Calculated properties

* HgZnS2 (space group Pna21), P substituting for S (site 1 of 2), 1 in 16: r²SCAN unit-cell edge length a 6.862 angstrom, lattice constant b 7.990 angstrom, unit-cell parameter c 6.572 angstrom, mean distance between the dopant and its 4 nearest neighbours 2.377 angstrom, volume change per atom 0.001 %
* CuPd4 (space group Fmmm, #69): LDA electronic DOS in a window of about ±0.4 eV centered on the Fermi energy 1.416 states/eV per atom
* ordered LaFeSi0.5Ge1.5 (space group Pm, #6): r²SCAN theoretical band gap 0.0 eV
* Hf8C3N2 (space group C2/m, #12): optB88-vdW electronic DOS in a window of about ±0.4 eV centered on the Fermi energy 0.396 states/eV per atom
* AlCr (space group P4/nmm, #129), neutral H at an interstitial site (H_i), simulation box of 32 atoms: LDA electronic DOS in a window of about ±0.4 eV centered on the Fermi energy 0.544 states/eV per atom
* FeK3O2 (space group P41212, #92): HSE theoretical largest gap near EF 2.690 eV, theoretical energy of the lowest unoccupied state relative to the highest occupied state 2.690 eV, maximum atom-resolved spin moment 2.704 μB
* Rh3Cr (space group P63/mmc, #194): r²SCAN-L (remark: doubtful: it includes the strain energy of another functional's geometry) E_form -0.1 eV atom⁻¹
* wolframite-type scandium niobate, K at the Sc position (KSc), 1/8 substitution: MS-PBEl (remark: doubtful: it includes the strain energy of another functional's geometry) substitution energy 9.2 eV
* Pd2Y7Se2 (space group Imm2, #44): MACE-MPA-0 (machine-learned potential) lowest optical-branch frequency at the BZ center (negative for an imaginary mode) 59.39 cm^-1
* ordered In0.5Al0.5Se (space group P-1, #2), (010) surface, d_slab = 15.1 Å: PET-MAD-S 1.6 (machine-learned potential) surface energy 0.2 J/m^2
* Ti2ZrGeO8 (space group Cmm2, #35), (100) surface, d_slab = 9.7 Å: GGA-PBEsol surface energy 0.9 J/m^2
* Cr3Si-type NiV3, In at the Ni position (In_Ni), 1/8 substitution: r²SCAN+rVV10 substitution energy 1.6 eV
* Bi2NiZr4 (space group I4/mcm, #140), (101) surface, d_slab = 9.2 Å: HSE electronic DOS in a window of about ±0.2 eV centered on the Fermi energy 0.625 states/eV per atom
* ordered Ge0.1875Si0.8125 (space group P1, #1), C at the Ge position (CGe) (site 1 of 2), 1/6 substitution: HSEsol theoretical largest gap near EF 0.962 eV, theoretical energy of the lowest unoccupied state relative to the highest occupied state 0.962 eV
* Pd2LaCaAs2 (space group P-3m1, #164), (11-20) surface, d_slab = 8.6 Å: r²SCAN workfunction 4.1 eV
* VMo3Ge5Si3 (space group Pm): OFR2 electronic DOS in a window of about ±0.4 eV centered on the Fermi energy 0.277 states/eV per atom
* Rb2LiVS4 (space group Fddd), Ti substituting for V, 1 in 4: HLE17 maximum atom-resolved spin moment 0.170 μB
* GaAl5P2As4 (space group P3m1), neutral Al vacancy (site 4 of 5), 48-atom cell, from the pure elements: GGA-PBEsol energy of formation 4.5 eV
* TlScSe2 (space group R-3m, #166): r²SCANh+SOC theoretical band gap 1.1 eV
* NiCoMo (space group P3m1, #156): MACE-MPA-0 (machine-learned potential) compression modulus 201 GPa
* ScTi2Al4 (space group I4/mmm), neutral Al-on-Ti antisite, 28-atom cell: r²SCAN average outward breathing displacement of the defect's nearest neighbours 0.011 angstrom, maximum host-atom displacement 0.052 angstrom
* Sc3Pd2 (space group P4/mbm): r²SCAN electronic DOS in a window of about ±0.2 eV centered on the Fermi energy 0.904 states/eV per atom
* ordered GaP0.125As0.875 (space group Cmm2, #35): GW (G0W0 from r²SCAN) (remark: doubtful: the step to a band edge, which was taken from another method's bands, may not hold here) theoretical largest gap near EF 1.448 eV, theoretical energy of the lowest unoccupied state relative to the highest occupied state 1.448 eV
* GaPdF6 (space group P-1, #2): PET-MAD-S 1.6 (machine-learned potential) E_form -2.1 eV atom⁻¹
* NbV5Ta (space group P-1, #2): PET-OMat-S (machine-learned potential) E_form 0.1 eV atom⁻¹
* PdNbTe2 (space group P21/c, #14), two-dimensional (2D) nanosheet, 1 layer thick: HSE06+D3(BJ) (remark: doubtful: it includes the strain energy of another functional's geometry) E_form -0.3 eV atom⁻¹
* Cu2MgO4 (space group Imma, #74), neutral Cu monovacancy (VCu) (4-fold site), 28-site supercell, all Δμ = 0 relative to the elemental phases: LDA (remark: doubtful: it includes the strain energy of another functional's geometry) energy of formation 4.3 eV
* CsAsF4 (space group C2): HSE median energy of optical excitations 13.74 eV
* Al3Ag4 (space group I4mm, #107), Pb at the Al position (PbAl) (site 1 of 3), 1/15 substitution: GGA-PBEsol electronic DOS in a window of about ±0.4 eV centered on the Fermi energy 0.347 states/eV per atom
* MgZn2-type Mg2Ba, (10-10) surface, d_slab = 17.0 Å: HSE electronic DOS in a window of about ±0.2 eV centered on the Fermi energy 0.668 states/eV per atom
* Rh5IrW2 (space group Amm2, #38): r²SCAN theoretical band gap 0.0 eV
* ordered Rb0.5Cs0.5Au2As0.25P0.75 (space group C222, #21): HSE theoretical band gap 1.8 eV